DFT results

* wurtzite AlN [P63mc], interstitial Ni, neutral: GGA-PBEsol distance from Ni to N (the 3 nearest N) 1.93 Å, stretching force constant between Ni and N (the 3 nearest N) 8.6 eV/Å², distance from Ni to Al (the 3 nearest Al) 2.18 Å, stretching force constant between Ni and Al (the 3 nearest Al) 8.5 eV/Å², distance from Ni to Al (the 4th to 6th nearest Al) 2.39 Å, stretching force constant between Ni and Al (the 4th to 6th nearest Al) 3.6 eV/Å²